## aluminum- and gadolinium-doped Pca2_1 HfO₂ with the two dopants on 3.12% and 3.12% of the cation sites respectively and 1.56% of the O sites vacant for charge compensation, zero external stress, one special quasi-random Hf₃₀AlGdO₆₃ cell, domain-wall-free switching with interchange of the spacer and polar layers
PBEsol results
remark: the same calculation in r2SCAN+rVV10 missed its lab check; another path to the same state is lower; real films switch at far lower fields
intrinsic coercive field from the maximum slope of the switching path, forward: 14.9 MV/cm
backward-switching intrinsic Ec, from the steepest gradient of the energy–polarization path: 11.4 MV/cm

## AlN (wurtzite), Ca content 8.33% and Si content 8.33% of cation sites, biaxially strained (+3%) (0001) film, single Al₄₀Ca₄Si₄N₄₈ SQS, coherent polarization reversal through the layered hexagonal phase
r2SCAN+rVV10 results
remark: this method missed its lab check; real films switch at far lower fields
intrinsic coercive field from the maximum slope of the switching path, forward: 27.5 MV/cm
backward-switching intrinsic Ec, from the steepest gradient of the energy–polarization path: 27.8 MV/cm

## wurtzite AlN carrying Hf on the cation sublattice at 8.33% site occupancy and C on the anion sublattice at 8.33% site occupancy, zero stress, one Al₄₄Hf₄C₄N₄₄ SQS supercell, coherent switching path through the planar layered-hexagonal structure
PBEsol results
remark: the same calculation in r2SCAN+rVV10 missed its lab check; real films switch at far lower fields
intrinsic coercive field from the maximum slope of the switching path, forward: 22.4 MV/cm
backward-switching intrinsic Ec, from the steepest gradient of the energy–polarization path: 19.8 MV/cm

## ferroelectric orthorhombic (Pca2_1) HfO₂ with 1.56% uncompensated oxygen vacancies (per O site), (111) film at +2% biaxial strain, Hf32O63 cell, uniform polarization reversal with oxygen crossing the cation planes, through Pbcm
PBEsol results
remark: the same calculation in r2SCAN+rVV10 missed its lab check; real films switch at far lower fields
intrinsic coercive field from the maximum slope of the switching path, forward: 17.9 MV/cm
backward-switching intrinsic Ec, from the steepest gradient of the energy–polarization path: 17.8 MV/cm

## zirconium-doped Pca2_1 HfO₂ (50% of cation sites) with the dopants filling neighbouring cation planes perpendicular to the polar c axis successively, Hf₁₆Zr₁₆O₆₄ cell, zero applied stress, homogeneous P reversal with polar → spacer and spacer → polar layer transformation
r2SCAN+rVV10 results
remark: this method missed its lab check; another path to the same state is lower; real films switch at far lower fields
intrinsic coercive field from the maximum slope of the switching path, forward: 17.0 MV/cm
backward-switching intrinsic Ec, from the steepest gradient of the energy–polarization path: 16.9 MV/cm

## polar Pca2₁ phase of Hf₀.₂₅Zr₀.₇₅O₂ with 6.25 cat.% Ce, stress-free, one Zr₂₃Hf₇Ce₂O₆₄ SQS, homogeneous ferroelectric reversal along the tetragonal-mediated path
PBEsol results
remark: the same calculation in r2SCAN+rVV10 missed its lab check; real films switch at far lower fields
intrinsic coercive field from the maximum slope of the switching path, forward: 10.0 MV/cm
backward-switching intrinsic Ec, from the steepest gradient of the energy–polarization path: 9.7 MV/cm

## wurtzite-structure GaN with 25% of its cation sites occupied by Dy, zero stress, one Ga₃₆Dy₁₂N₄₈ SQS supercell, coherent switching path through the planar layered-hexagonal structure
LDA results
remark: the same calculation in r2SCAN+rVV10 missed its lab check; real films switch at far lower fields
intrinsic coercive field from the maximum slope of the switching path, forward: 27.8 MV/cm
backward-switching intrinsic Ec, from the steepest gradient of the energy–polarization path: 26.3 MV/cm

## lanthanum- and titanium-doped Pca2_1 ZrO₂ with the two dopants on 6.25% and 3.12% of the cation sites respectively and 1.56% of the O sites vacant for charge compensation, 0 GPa, one Zr₂₉La₂TiO₆₃ quasirandom supercell, spatially uniform +P to −P switching, cross-plane oxygen motion through Pbcm
LDA results
remark: the same calculation in r2SCAN+rVV10 missed its lab check; real films switch at far lower fields
intrinsic coercive field from the maximum slope of the switching path, forward: 14.0 MV/cm
backward-switching intrinsic Ec, from the steepest gradient of the energy–polarization path: 14.1 MV/cm

## wurtzite-structure Ga₀.₇₅Sc₀.₂₅N with 16.7% of its cation sites occupied by In, zero stress, one Ga₂₈Sc₁₂In₈N₄₈ SQS supercell, coherent switching path through the planar layered-hexagonal structure
r2SCAN+rVV10 results
remark: this method missed its lab check; real films switch at far lower fields
intrinsic coercive field from the maximum slope of the switching path, forward: 22.7 MV/cm
backward-switching intrinsic Ec, from the steepest gradient of the energy–polarization path: 23.1 MV/cm

## polar orthorhombic Hf₀.₅Zr₀.₅O₂ (space group 29) with cation-site Gd at 6.25% and compensating O vacancies on 1.56% of the O sublattice, (111)-oriented film at -2% epitaxial strain, biaxial, one Hf₁₅Zr₁₅Gd₂O₆₃ special quasirandom structure, uniform switching through the t-phase
LDA results
remark: the same calculation in r2SCAN+rVV10 missed its lab check; real films switch at far lower fields
intrinsic coercive field from the maximum slope of the switching path, forward: 7.8 MV/cm
backward-switching intrinsic Ec, from the steepest gradient of the energy–polarization path: 6.2 MV/cm

## polar Pca2₁ phase of Hf₀.₅Zr₀.₅O₂ with 6.25 cat.% Ce, (111) epitaxial film, biaxial strain of -2%, alloy modelled by one Hf₁₅Zr₁₅Ce₂O₆₄ SQS, spatially uniform switching where the spacer layers turn polar and the polar layers turn into spacers
PBEsol results
remark: the same calculation in r2SCAN+rVV10 missed its lab check; real films switch at far lower fields
intrinsic coercive field from the maximum slope of the switching path, forward: 8.8 MV/cm
backward-switching intrinsic Ec, from the steepest gradient of the energy–polarization path: 8.2 MV/cm

## wurtzite-structure Al₀.₇₅Sc₀.₂₅N with 2.08% of its cation sites occupied by Y, zero stress, one Al₃₅Sc₁₂YN₄₈ SQS supercell, coherent switching path through the planar layered-hexagonal structure
PBEsol results
remark: the same calculation in r2SCAN+rVV10 missed its lab check; real films switch at far lower fields
intrinsic coercive field from the maximum slope of the switching path, forward: 13.6 MV/cm
backward-switching intrinsic Ec, from the steepest gradient of the energy–polarization path: 12.9 MV/cm

## 6.25 cat% La-doped polar orthorhombic HfO₂ (Pca21) with charge-compensating vacancies on 1.56% of the oxygen sites and dopants sequentially filling neighboring cation layers perpendicular to the c axis, Hf₃₀La₂O₆₃ cell at zero stress, coherent polarization reversal along the Pbcm pathway, O ions moving across the cation planes
LDA results
remark: the same calculation in r2SCAN+rVV10 missed its lab check; real films switch at far lower fields
intrinsic coercive field from the maximum slope of the switching path, forward: 17.1 MV/cm
backward-switching intrinsic Ec, from the steepest gradient of the energy–polarization path: 17.1 MV/cm

## wurtzite-structure Al₀.₆₇Sc₀.₃₃N with 16.7% of its cation sites occupied by La, biaxially strained (+3%) (0001) film, single Al₂₄Sc₁₆La₈N₄₈ SQS, coherent polarization reversal through the layered hexagonal phase
LDA results
remark: the same calculation in r2SCAN+rVV10 missed its lab check; real films switch at far lower fields
intrinsic coercive field from the maximum slope of the switching path, forward: 13.2 MV/cm
backward-switching intrinsic Ec, from the steepest gradient of the energy–polarization path: 13.8 MV/cm

## wurtzite GaN with In on 33.3% of the cation sites, (0001) film at +2% biaxial strain, one quasi-random Ga32In16N48 cell, uniform polarization reversal through the layered hexagonal structure
LDA results
remark: the same calculation in r2SCAN+rVV10 missed its lab check; real films switch at far lower fields
intrinsic coercive field from the maximum slope of the switching path, forward: 34.0 MV/cm
backward-switching intrinsic Ec, from the steepest gradient of the energy–polarization path: 34.4 MV/cm

## Pca2₁ HfO₂ with Y on 6.25% and Ta on 6.25% of the cation sites, 0 GPa, one Hf₂₈Y₂Ta₂O₆₄ quasirandom supercell, spatially uniform +P to −P switching, cross-plane oxygen motion through Pbcm
r2SCAN+rVV10 results
remark: this method missed its lab check; real films switch at far lower fields
intrinsic coercive field from the maximum slope of the switching path, forward: 17.5 MV/cm
backward-switching intrinsic Ec, from the steepest gradient of the energy–polarization path: 17.5 MV/cm

## polar orthorhombic (Pca21) HfO2 with La on 12.5% of the cation sites, Ti on 6.25% of the cation sites and compensating vacancies on 3.12% of the O sites, stress-free, one quasi-random Hf26La4Ti2O62 cell, uniform polarization reversal with oxygen crossing the cation planes, through Pbcm
r²SCAN results
remark: the same calculation in r2SCAN+rVV10 missed its lab check; the polar phase is strongly distorted; includes an atom's hop to another site; real films switch at far lower fields
intrinsic coercive field from the maximum slope of the switching path, forward: 24.0 MV/cm
backward-switching intrinsic Ec, from the steepest gradient of the energy–polarization path: 15.8 MV/cm

## polar Pca2₁ phase of HfO₂ with 12.5 cat.% Ce, stress-free, one Hf₂₈Ce₄O₆₄ SQS, homogeneous ferroelectric reversal along the tetragonal-mediated path
LDA results
remark: the same calculation in r2SCAN+rVV10 missed its lab check; real films switch at far lower fields
intrinsic coercive field from the maximum slope of the switching path, forward: 13.1 MV/cm
backward-switching intrinsic Ec, from the steepest gradient of the energy–polarization path: 12.5 MV/cm

## GaN (wurtzite), Li content 4.17% and Zr content 8.33% of cation sites, zero stress, one Ga₄₂Zr₄Li₂N₄₈ SQS supercell, coherent switching path through the planar layered-hexagonal structure
LDA results
remark: the same calculation in r2SCAN+rVV10 missed its lab check; real films switch at far lower fields
intrinsic coercive field from the maximum slope of the switching path, forward: 31.3 MV/cm
backward-switching intrinsic Ec, from the steepest gradient of the energy–polarization path: 29.9 MV/cm

## polar orthorhombic Hf₀.₅Zr₀.₅O₂ (space group 29) with cation-site La at 6.25% and compensating O vacancies on 1.56% of the O sublattice, (001)-oriented film at -2% epitaxial strain, biaxial, one Hf₁₅Zr₁₅La₂O₆₃ special quasirandom structure, uniform switching through the t-phase
r2SCAN+rVV10 results
remark: this method missed its lab check; the tetragonal structure is distorted; real films switch at far lower fields
intrinsic coercive field from the maximum slope of the switching path, forward: 17.9 MV/cm
backward-switching intrinsic Ec, from the steepest gradient of the energy–polarization path: 10.3 MV/cm

## polar Pca2₁ phase of Hf₀.₅Zr₀.₅O₂ with 9.38 cat.% Ti, 0 GPa, one Zr₁₅Hf₁₄Ti₃O₆₄ quasirandom supercell, spatially uniform +P to −P switching, cross-plane oxygen motion through Pbcm
PBEsol results
remark: the same calculation in r2SCAN+rVV10 missed its lab check; real films switch at far lower fields
intrinsic coercive field from the maximum slope of the switching path, forward: 14.4 MV/cm
backward-switching intrinsic Ec, from the steepest gradient of the energy–polarization path: 14.4 MV/cm

## polar Pca2₁ phase of ZrO₂ with 3.12 cat.% Sn, zero external stress, one special quasi-random Zr₃₁SnO₆₄ cell, domain-wall-free switching with interchange of the spacer and polar layers
PBEsol results
remark: the same calculation in r2SCAN+rVV10 missed its lab check; another path to the same state is lower; real films switch at far lower fields
intrinsic coercive field from the maximum slope of the switching path, forward: 15.1 MV/cm
backward-switching intrinsic Ec, from the steepest gradient of the energy–polarization path: 15.1 MV/cm

## polar Pca2₁ phase of ZrO₂ with 3.12 cat.% Ti, stress-free, one Zr₃₁TiO₆₄ SQS, homogeneous ferroelectric reversal along the tetragonal-mediated path
PBEsol results
remark: the same calculation in r2SCAN+rVV10 missed its lab check; real films switch at far lower fields
intrinsic coercive field from the maximum slope of the switching path, forward: 10.0 MV/cm
backward-switching intrinsic Ec, from the steepest gradient of the energy–polarization path: 10.0 MV/cm

## polar Pca2₁ phase of HfO₂ with 6.25 cat.% Ce, biaxially strained (-3%) (111) film, single Hf₃₀Ce₂O₆₄ SQS, coherent polarization reversal, O-crossing path through Pbcm (cation planes traversed)
r2SCAN+rVV10 results
remark: this method missed its lab check; real films switch at far lower fields
intrinsic coercive field from the maximum slope of the switching path, forward: 17.3 MV/cm
backward-switching intrinsic Ec, from the steepest gradient of the energy–polarization path: 16.3 MV/cm